Formula	Space group	System	Functional	Remark	Result
clean Ru(0001) surface	-	reaction Hf(MeCp)2Me(OMe) → Hf(MeCp)2(OMe)* + Me* (Hf(MeCp)2Me(OMe) = methoxo(methyl)bis(methylcyclopentadienyl)hafnium) at a full inhibitor layer of butylphosphonic acid (bound by BuPO3H2 → PC4H10O3* + ½ H2; 5.7 per nm²), 1.57 nm² cell	optB88-vdW//r²SCAN+rVV10	not checked against measurements; a surface atom is drawn up, over an unknown barrier; the reference layer relaxed to a lower form; the top may be a constrained point on the way into the layer	transition-state energy relative to the separated reactants 6.33 eV; TS energy on the inhibited surface relative to that on the uninhibited surface, each at its best site 7.64 eV
oxygen vacancy in an Pt(111)/m-HfO2(010)/Pt(111) electrode stack	-	7.1 Å from the electrode's outer plane at interface 1, in the monoclinic HfO2, at a site bonded to 3 Hf, 9.4×10¹³ per cm²	LAK	one site in one model; includes a wider rearrangement of the stack; a lone defect's would differ; includes a false magnetism of the electrode; far spins add noise; not checked against measurements	formation energy with the electron reservoir at the electrode Fermi level and O2 molecules as the atomic reservoir 5.13 eV; energy to transfer this site's O into an inner interstitial site of the electrode (negative if energetically favourable) 6.39 eV; segregation energy of this site's O to the nearer interface (negative = segregation favored) 2.84 eV
transition state of the gas-phase reaction Hf(N(CH3)2)4 + SiH3NHSiH3 → Hf(N(SiH3)2)(N(CH3)2)3 + HN(CH3)2	-	singlet path; second reactant: a molecular model of an imide bridge; surface modeled: silicon nitride	ωB97X-D3(BJ)	-	r_Hf–N (breaking bond) 2.22 Å; Mayer bond order (MBO) of the Hf–N bond being broken 0.66; r_H–N (breaking bond) 1.20 Å; Mayer bond order (MBO) of the H–N bond being broken 0.52; incipient Hf–N bond distance 2.41 Å; Mayer bond order of the forming Hf-N bond 0.39
amorphous In-Ga-Zn oxide (In:Ga:Zn = 3:1:2)	-	In atom (with a share of the trapped electrons; neighbours O at 2.19, 2.19 and 2.23 Å; H at 2.33 Å; nearest metal In at 3.02 Å; 2.1 Å from the defect) at an O vacancy holding one H (charge -1; as H on metal; the missing O was bonded to 2 In, 1 Ga and 1 Zn; nearest metals Zn at 1.9 Å, Ga at 2.0 Å, In at 2.1 Å, In at 2.4 Å and Ga at 3.4 Å)	r²SCAN ΔSCF	not checked against measurements; a learned potential made the glass; it may ionize in a larger cell; metals trap two of the electrons, and in HSE06 such forms are almost never as stable as charge +1; without the cell's charged background, about 0.2 eV higher per unit of positive charge	ΔE_B(In 3d) with respect to the pristine-film In average -0.40 eV
RuCl4* + AlCl3* -> AlCl4* + RuCl3* on Al-terminated RuAl (100)	-	-	harmonic transition-state theory on r²SCAN+rVV10//rev-vdW-DF2	the same calculation in rev-vdW-DF2 missed its lab check on barriers; close to its periodic image, so may depend on the cell's size	log₁₀(k_1/s⁻¹), forward step, per site with θ = 1 for each adsorbed reactant, T = 200 °C 0.1; log₁₀(k_1/s⁻¹), forward step, per site with θ = 1 for each adsorbed reactant, T = 300 °C 2.3; log₁₀(k_1/s⁻¹), forward step, per site with θ = 1 for each adsorbed reactant, T = 400 °C 3.8
H-terminated Ge(100)-(2×1) (one H per dimer atom)	-	etch step (*Ge)2(*GeH)GeH + HBr(g) → (*Ge)2GeHBr + *GeH2 (HBr breaking the Ge-Ge dimer bond), 1.28 nm² cell	transition-state theory on RPBE//r²SCAN+rVV10	r2SCAN+rVV10 missed its lab check on barriers; a lower path may exist	log₁₀ of the barrier-crossing rate (s⁻¹ per free site) from the gas phase at 25 °C and 1 Torr -20.2; log₁₀ of the barrier-crossing rate (s⁻¹ per free site) from the gas phase at 250 °C and 1 Torr -10.2; log₁₀ of the barrier-crossing rate (s⁻¹ per free site) from the gas phase at 600 °C and 1 Torr -4.7
AlMe2Cl adsorbed on the bare Re(0001) surface	-	coverage 0.95 per nm², intact	r²SCAN+rVV10	this method missed its lab check; counts from the monomer, though the vapour can be largely dimers; at best metastable, as a reacted form is lower in r2SCAN+rVV10	adsorption energy E_ads (negative = exothermic) -2.24 eV
Pd2Al3	P-3m1, trigonal	randomly distributed Pd vacancies, 6.0 per 100 lattice sites, or 15% of the Pd sites, atoms at rest, averaged over directions	r²SCAN + Kubo-Greenwood on PBEsol geometries	not checked against measurements; over 15% unsure, as the sampled cells differ	electrical resistivity in the T → 0 limit 27.9 μΩ·cm; residual electrical resistivity normalized by defect concentration 4.6 μΩ cm per % of sites